Relaxed structures from a DFT study of Cu on In's site at the In core of the 90° Shockley partial in InP (F-43m)

They can include metastable forms and reference structures, such as a clean host or a free molecule. Learned potentials proposed many of the starting structures, and made any amorphous part.

The defect in the dipole's cell (CuIn287P288, charge +3, net moment 1 μB), relaxed in r2SCAN:
576
Lattice="20.4103 -20.5032 0.021 22.9027 20.5032 -0.0398 0 0 16.707" pbc="T T T"
P 11.42 -10.69 0.017
P 21.134 -7.263 0.003
P 28.304 -7.254 0.002
In 8.972 -6.398 0.007
In 23.542 -6.396 0.001
In 30.704 -6.416 0.023
P 30.781 -3.854 0.007
P 37.703 -3.921 -0.005
P 8.908 -3.813 0.001
P 16.456 -3.831 0
P 23.683 -3.838 -0.004
In 18.904 -2.983 -0.001
P 3.634 -0.449 0.009
P 19.239 -0.44 -0.002
In 8.401 0.504 0.035
P 36.89 2.932 -0.013
P 22.034 2.978 -0.012
In 17.279 3.867 -0.009
In 24.459 3.855 -0.015
P 31.88 6.345 0.034
P 17.417 6.418 0.003
P 24.586 6.412 -0.009
In 34.306 7.228 -0.013
In 12.694 7.304 -0.013
In 19.815 7.265 -0.006
In 27.009 7.254 -0.004
P 12.66 9.831 -0.008
P 19.838 9.821 0.001
P 27.054 9.82 -0.011
In 15.059 10.656 0.035
In 22.235 10.684 -0.013
In 29.474 10.666 0.001
P 22.191 13.246 -0.021
P 29.457 13.242 -0.022
In 17.403 14.037 -0.007
In 24.595 14.093 -0.028
Cu 15.016 0.717 0.051
In 31.86 3.766 0.107
P 15.013 13.198 0.088
In 33.187 -3.08 0.286
P 33.937 -0.611 0.896
P 36.012 -0.626 1.733
In 11.853 0.705 1.891
P 12.753 -3.774 1.991
In 15.249 -2.886 2.049
P 30.035 -0.496 2.002
P 22.887 -0.43 2.05
P 15.505 -0.345 1.95
In 25.341 0.441 1.988
In 40.881 0.447 2.018
In 6.773 3.917 2.046
In 13.912 3.979 2.035
P 20.856 16.645 2.049
In 23.242 17.507 2.037
P 22.896 20.059 2.008
P 17.647 -17.509 2.078
In 20.053 -16.648 2.08
P 19.924 -14.097 2.085
P 27.102 -14.052 2.075
In 15.031 -13.278 2.093
In 22.323 -13.236 2.084
P 15.038 -10.697 2.092
P 22.29 -10.684 2.085
P 29.455 -10.647 2.086
In 31.868 -9.869 2.095
In 10.21 -9.806 2.109
In 17.462 -9.827 2.093
In 24.685 -9.814 2.087
P 17.512 -7.258 2.096
P 24.72 -7.264 2.085
P 31.848 -7.34 2.095
P 10.23 -7.214 2.096
In 12.673 -6.361 2.052
In 19.94 -6.404 2.091
In 27.117 -6.412 2.084
P 27.22 -3.858 2.074
P 5.245 -3.831 2.095
P 20.08 -3.845 2.094
In 36.519 -3.137 2.098
In 7.666 -2.965 2.115
In 22.506 -2.973 2.079
In 29.616 -3.035 2.091
In 4.834 0.438 2.088
In 18.003 0.423 2.054
P 4.43 2.976 2.064
P 18.442 2.965 2.069
P 25.683 2.985 2.058
P 11.486 3.164 2.061
In 35.546 3.708 2.073
In 20.85 3.837 2.071
In 28.144 3.811 2.067
P 35.511 6.304 2.063
P 20.984 6.397 2.083
P 28.231 6.379 2.076
P 13.858 6.502 2.091
In 30.667 7.214 2.125
In 9.068 7.329 2.05
In 16.268 7.291 2.092
In 23.389 7.267 2.079
P 16.255 9.829 2.116
P 23.432 9.83 2.078
P 30.7 9.799 2.089
In 18.65 10.673 2.09
In 25.844 10.682 2.075
P 18.596 13.223 2.09
P 25.818 13.249 2.064
In 20.983 14.088 2.07
In 28.233 14.1 2.068
In 34.231 -6.523 2.224
P 7.331 -0.394 2.16
P 33.032 2.877 2.245
P 34.168 -3.988 2.41
In 32.343 0.412 2.643
P 39.589 -0.437 4.034
In 28.805 0.423 4.034
In 37.098 0.425 3.979
In 11.575 -3.005 4.121
P 3.591 -0.456 4.123
P 12.255 -0.487 4.063
P 26.413 -0.439 4.124
In 1.165 0.435 4.123
In 21.683 0.434 4.14
P 36.863 2.967 4.14
In 24.473 3.843 4.146
In 39.301 3.835 4.119
P 10.27 6.532 4.139
In 24.583 14.083 4.149
P 24.455 16.643 4.13
In 19.649 17.526 4.124
P 21.25 -17.522 4.169
In 23.635 -16.648 4.168
P 16.284 -14.109 4.175
P 23.516 -14.102 4.173
In 18.701 -13.247 4.172
In 25.899 -13.23 4.173
P 11.423 -10.703 4.188
P 18.679 -10.688 4.174
P 25.858 -10.688 4.176
In 13.837 -9.798 4.176
In 21.091 -9.829 4.174
In 28.248 -9.843 4.175
P 21.136 -7.272 4.173
P 28.247 -7.311 4.177
P 13.866 -7.21 4.168
In 30.661 -6.577 4.188
In 16.309 -6.362 4.174
In 23.542 -6.402 4.172
In 9.018 -6.319 4.187
P 30.638 -4.059 4.164
P 37.714 -3.897 4.198
P 16.405 -3.789 4.171
P 23.674 -3.848 4.165
P 9.034 -3.7 4.186
In 3.951 -3.008 4.169
In 18.876 -2.966 4.172
In 26.08 -2.986 4.16
P 19.213 -0.418 4.16
In 14.727 0.455 4.219
P 29.343 2.94 4.178
P 14.926 3.008 4.156
P 22.045 2.978 4.152
P 7.937 3.125 4.155
In 17.336 3.851 4.169
In 10.305 4.017 4.169
P 31.875 6.336 4.237
P 17.408 6.405 4.184
P 24.597 6.406 4.159
In 34.308 7.211 4.158
In 12.679 7.324 4.176
In 19.809 7.257 4.172
In 27.02 7.259 4.16
P 19.832 9.811 4.175
P 27.069 9.83 4.159
P 12.65 9.853 4.178
In 15.064 10.635 4.213
In 22.228 10.675 4.167
In 29.492 10.692 4.169
P 22.182 13.234 4.158
P 29.497 13.279 4.152
In 17.404 14.052 4.184
In 8.294 0.618 4.319
In 31.842 3.757 4.328
P 15.033 13.17 4.264
In 32.923 -3.114 4.489
P 32.241 -0.629 5.126
P 30.159 -0.627 5.945
In 10.944 0.646 5.891
P 36.135 -0.499 6.127
In 40.829 0.432 6.128
P 20.085 -3.843 6.248
In 29.577 -3.12 6.238
P 22.871 -0.429 6.233
In 4.662 0.443 6.233
In 25.299 0.455 6.231
P 4.403 2.988 6.241
P 25.661 2.995 6.245
P 11.446 3.098 6.225
In 20.889 3.841 6.249
In 28.108 3.84 6.237
P 35.562 6.392 6.248
In 9.065 7.327 6.235
In 23.4 7.261 6.249
In 25.843 10.665 6.248
P 25.803 13.23 6.237
In 20.978 14.092 6.242
In 28.216 14.071 6.235
P 20.843 16.652 6.217
In 23.229 17.513 6.213
P 22.869 20.065 6.156
P 17.616 -17.52 6.252
In 20.028 -16.658 6.254
P 19.91 -14.104 6.264
P 27.095 -14.052 6.272
In 15.076 -13.234 6.267
In 22.312 -13.244 6.263
P 15.056 -10.665 6.263
P 22.281 -10.69 6.266
P 29.453 -10.646 6.266
In 10.215 -9.812 6.276
In 17.48 -9.815 6.26
In 24.676 -9.823 6.264
In 31.862 -9.849 6.29
P 17.523 -7.252 6.251
P 24.706 -7.273 6.265
P 31.848 -7.316 6.299
P 10.232 -7.219 6.272
In 19.948 -6.402 6.258
In 27.105 -6.439 6.27
In 12.669 -6.344 6.275
P 5.207 -3.866 6.251
P 27.183 -3.889 6.262
P 12.733 -3.746 6.288
In 7.62 -2.995 6.252
In 22.511 -2.974 6.252
In 36.514 -3.045 6.27
In 15.246 -2.935 6.296
P 7.062 -0.467 6.259
In 18.098 0.433 6.304
P 18.478 2.975 6.261
In 35.644 3.832 6.272
In 6.756 3.915 6.262
In 13.866 3.911 6.259
P 13.841 6.449 6.254
P 20.994 6.4 6.258
P 28.22 6.4 6.256
In 30.654 7.239 6.301
In 16.248 7.269 6.276
P 16.246 9.812 6.3
P 23.432 9.821 6.252
P 30.697 9.814 6.264
In 18.644 10.656 6.264
P 18.599 13.206 6.263
In 34.243 -6.513 6.367
P 15.622 -0.389 6.425
P 33.221 2.936 6.425
P 34.195 -3.973 6.482
In 33.848 0.461 6.813
P 10.517 -0.482 8.134
P 26.599 -0.426 8.248
In 29.097 0.434 8.185
In 37.375 0.4 8.163
P 21.235 -17.524 8.344
In 23.618 -16.646 8.347
In 25.896 -13.193 8.349
P 13.89 -7.236 8.346
P 8.864 -3.859 8.348
P 37.702 -3.922 8.348
P 16.469 -3.849 8.348
P 23.68 -3.833 8.344
In 3.96 -3.018 8.342
In 11.282 -2.97 8.286
In 26.087 -2.955 8.341
P 3.546 -0.467 8.331
P 39.772 -0.452 8.271
In 1.109 0.427 8.313
In 21.727 0.438 8.332
In 8.162 0.455 8.346
P 36.89 2.93 8.341
P 7.948 3.005 8.321
P 22.054 2.983 8.345
P 29.376 2.972 8.306
In 39.303 3.846 8.319
In 24.475 3.857 8.339
In 10.283 3.977 8.303
P 24.59 6.411 8.345
P 10.26 6.497 8.313
In 27.012 7.248 8.349
In 34.306 7.226 8.341
In 12.67 7.296 8.337
In 19.838 7.285 8.349
P 12.654 9.825 8.343
P 27.049 9.811 8.342
In 22.238 10.687 8.34
P 22.183 13.246 8.333
P 29.439 13.219 8.331
In 17.401 14.035 8.347
In 24.585 14.087 8.324
P 24.456 16.648 8.304
In 19.649 17.494 8.315
P 16.288 -14.099 8.358
P 23.52 -14.095 8.352
In 18.704 -13.239 8.356
P 11.42 -10.692 8.37
P 18.677 -10.678 8.354
P 25.879 -10.65 8.354
In 13.841 -9.815 8.357
In 21.089 -9.82 8.354
In 28.278 -9.801 8.357
P 21.133 -7.261 8.352
P 28.303 -7.253 8.359
In 8.952 -6.427 8.359
In 16.335 -6.408 8.352
In 23.541 -6.393 8.352
In 30.703 -6.415 8.377
P 30.782 -3.853 8.361
In 18.921 -2.993 8.351
P 19.309 -0.452 8.354
P 15.013 3.109 8.356
In 17.398 3.911 8.354
P 31.879 6.345 8.386
P 17.441 6.45 8.362
P 19.841 9.834 8.356
In 15.054 10.651 8.387
In 29.469 10.65 8.355
P 15.012 13.194 8.441
In 31.859 3.765 8.459
In 33.188 -3.08 8.64
In 14.556 0.604 8.559
P 33.939 -0.61 9.251
In 12.05 0.667 9.806
P 36.015 -0.627 10.089
P 12.739 -3.707 10.327
In 25.358 0.444 10.344
P 11.464 3.093 10.345
P 17.645 -17.512 10.436
In 20.049 -16.648 10.441
P 19.922 -14.096 10.442
P 27.094 -14.054 10.431
In 15.031 -13.28 10.447
In 22.321 -13.235 10.441
P 15.04 -10.699 10.446
P 22.288 -10.682 10.44
P 29.453 -10.664 10.442
In 31.863 -9.872 10.445
In 17.465 -9.832 10.446
In 24.683 -9.812 10.442
P 24.717 -7.261 10.439
P 31.846 -7.342 10.447
P 10.238 -7.21 10.444
In 19.943 -6.409 10.445
In 27.115 -6.409 10.44
In 12.67 -6.311 10.403
P 5.208 -3.861 10.444
P 27.217 -3.855 10.428
P 20.088 -3.848 10.449
In 15.282 -2.957 10.425
In 22.514 -2.97 10.433
In 29.615 -3.033 10.444
P 7.127 -0.489 10.449
P 30.03 -0.493 10.354
P 22.911 -0.428 10.413
In 4.674 0.431 10.417
In 40.88 0.445 10.384
P 4.403 2.979 10.416
P 18.491 2.98 10.446
P 25.69 2.988 10.418
In 35.546 3.707 10.427
In 28.149 3.814 10.424
In 6.749 3.918 10.366
In 20.893 3.85 10.441
In 13.833 4 10.409
P 35.51 6.304 10.417
P 20.997 6.406 10.439
P 28.235 6.381 10.432
P 13.853 6.517 10.438
In 9.07 7.309 10.404
In 23.399 7.27 10.436
P 23.431 9.829 10.432
P 30.704 9.8 10.444
In 18.648 10.674 10.447
In 25.841 10.673 10.429
P 18.594 13.224 10.445
P 25.803 13.237 10.417
In 20.98 14.088 10.426
In 28.216 14.075 10.42
P 20.852 16.645 10.405
In 23.237 17.507 10.395
P 22.896 20.061 10.389
In 10.217 -9.803 10.462
P 17.516 -7.264 10.453
In 36.519 -3.139 10.452
In 7.636 -3.043 10.468
P 15.834 -0.452 10.494
In 18.233 0.429 10.477
In 30.671 7.216 10.48
In 16.267 7.292 10.452
P 16.253 9.829 10.47
In 34.229 -6.525 10.576
P 33.03 2.878 10.598
P 34.168 -3.99 10.764
In 32.34 0.413 10.994
P 12.077 -0.369 12.273
In 37.098 0.425 12.337
P 39.59 -0.437 12.399
In 28.807 0.425 12.392
In 10.357 3.951 12.434
P 21.253 -17.523 12.53
In 23.638 -16.649 12.534
P 16.284 -14.11 12.529
P 23.516 -14.104 12.533
In 18.7 -13.248 12.529
In 25.898 -13.231 12.529
P 11.423 -10.699 12.544
P 18.679 -10.689 12.531
P 25.859 -10.689 12.53
In 13.835 -9.789 12.524
In 21.09 -9.829 12.53
In 28.251 -9.85 12.529
P 21.136 -7.272 12.53
P 28.247 -7.316 12.53
P 13.867 -7.199 12.507
In 30.66 -6.578 12.541
In 16.317 -6.374 12.539
In 23.54 -6.4 12.527
In 9.026 -6.321 12.534
P 30.636 -4.059 12.517
P 23.674 -3.845 12.523
P 9.059 -3.703 12.52
In 3.952 -3.015 12.528
In 18.892 -2.973 12.532
In 26.08 -2.982 12.516
In 11.597 -2.909 12.483
P 3.604 -0.456 12.542
P 26.415 -0.436 12.487
In 1.171 0.433 12.513
In 21.751 0.434 12.532
In 7.892 0.663 12.507
P 29.344 2.942 12.535
P 14.901 2.993 12.486
P 22.06 2.982 12.528
P 36.862 2.967 12.496
P 7.947 3.142 12.494
In 17.313 3.838 12.527
In 24.483 3.848 12.51
In 39.301 3.834 12.477
P 17.406 6.396 12.536
P 24.603 6.41 12.518
P 10.268 6.479 12.49
In 34.308 7.214 12.512
In 12.666 7.322 12.524
In 19.806 7.253 12.527
In 27.024 7.262 12.517
P 19.831 9.809 12.529
P 27.072 9.833 12.514
P 12.643 9.851 12.53
In 22.227 10.674 12.521
In 29.495 10.694 12.523
P 22.182 13.234 12.513
P 29.502 13.282 12.503
In 17.402 14.051 12.539
In 24.582 14.082 12.505
P 24.455 16.643 12.488
In 19.649 17.526 12.482
P 37.713 -3.898 12.553
P 16.424 -3.81 12.554
P 19.311 -0.438 12.595
In 14.663 0.421 12.563
P 31.876 6.339 12.593
In 15.059 10.633 12.565
P 15.031 13.168 12.617
In 31.843 3.759 12.683
In 32.922 -3.115 12.841
P 32.24 -0.63 13.477
P 30.161 -0.629 14.3
P 36.13 -0.5 14.481
In 40.836 0.434 14.492
In 11.594 0.718 14.455
P 22.878 20.066 14.538
P 17.621 -17.518 14.609
In 20.035 -16.658 14.615
P 19.911 -14.105 14.62
P 27.107 -14.051 14.625
In 15.074 -13.232 14.618
In 22.312 -13.244 14.622
P 15.055 -10.664 14.609
P 22.281 -10.691 14.621
P 29.459 -10.66 14.617
In 10.217 -9.804 14.632
In 17.479 -9.817 14.618
In 24.676 -9.823 14.617
In 31.863 -9.85 14.645
P 17.525 -7.256 14.617
P 24.706 -7.274 14.618
P 10.238 -7.209 14.625
In 19.949 -6.403 14.618
In 27.105 -6.439 14.621
In 12.676 -6.334 14.614
P 27.183 -3.89 14.615
P 5.237 -3.846 14.606
P 20.088 -3.848 14.615
P 12.759 -3.738 14.617
In 29.577 -3.121 14.591
In 7.666 -3.018 14.585
In 22.512 -2.977 14.613
In 36.512 -3.046 14.624
P 22.893 -0.435 14.631
In 4.765 0.433 14.628
In 18.005 0.416 14.64
In 25.313 0.456 14.605
P 4.437 2.978 14.597
P 18.441 2.961 14.622
P 25.666 2.997 14.609
P 11.479 3.188 14.577
In 20.852 3.833 14.608
In 28.111 3.843 14.596
In 35.643 3.834 14.626
In 6.78 3.922 14.632
In 13.93 3.947 14.62
P 20.987 6.394 14.612
P 28.222 6.403 14.614
P 35.561 6.393 14.602
P 13.853 6.478 14.599
In 9.083 7.31 14.585
In 16.258 7.286 14.626
In 23.393 7.26 14.604
P 23.434 9.823 14.606
P 30.699 9.821 14.619
In 18.65 10.662 14.618
In 25.846 10.672 14.602
P 18.603 13.21 14.617
P 25.815 13.24 14.591
In 20.982 14.095 14.598
In 28.23 14.084 14.587
P 20.849 16.654 14.573
In 23.236 17.514 14.573
P 31.848 -7.318 14.653
In 34.242 -6.514 14.72
In 15.264 -2.864 14.656
P 7.263 -0.445 14.656
In 30.656 7.244 14.657
P 16.252 9.824 14.652
P 34.193 -3.974 14.836
P 15.511 -0.326 14.822
P 33.221 2.936 14.779
In 33.845 0.461 15.166
In 29.103 0.433 16.543
In 37.37 0.401 16.514
P 39.763 -0.454 16.622
P 10.879 -0.439 16.58
P 26.609 -0.431 16.615
P 21.258 -17.522 16.697
In 23.645 -16.652 16.706
P 16.286 -14.097 16.71
P 23.528 -14.1 16.704
In 18.702 -13.238 16.71
In 25.902 -13.194 16.705
P 18.676 -10.679 16.71
P 25.882 -10.652 16.705
In 13.843 -9.817 16.705
In 21.088 -9.821 16.709
In 28.281 -9.801 16.703
P 13.891 -7.241 16.687
In 16.329 -6.389 16.706
In 3.986 -3.006 16.703
In 11.364 -3.025 16.655
In 26.089 -2.958 16.697
In 1.168 0.431 16.672
In 21.67 0.435 16.692
P 14.921 2.944 16.694
P 7.992 3.025 16.689
P 29.379 2.971 16.661
In 39.302 3.849 16.671
In 10.316 4 16.681
P 10.281 6.513 16.679
P 24.478 16.657 16.658
In 19.65 17.494 16.668
